DFT results

Crystal & System & Functional & Remark & ΔE$_{B}$(O 1s, initial state) with respect to the pristine-film O average [eV] & O 1s binding energy shift in the initial-state approximation, relative to the same atom without the defect [eV] \\
\hline
amorphous InGaZnO$_{4}$ generated with a cooling rate of 270 K/ps & O atom (bonded to 1 In, 1 Ga and 1 Zn; 2.79 Å from the defect) at interstitial H (charge +1; as a hydroxyl; nearest metals Zn at 2.4 Å, In at 2.6 Å, Ga at 2.6 Å, In at 2.8 Å and In at 2.9 Å) & r2SCAN & not checked against measurements; a learned potential made the glass; without the cell's charged background, about 0.2 eV higher per unit of positive charge; with the core hole its sign may differ & 0.33 & 0.28 \\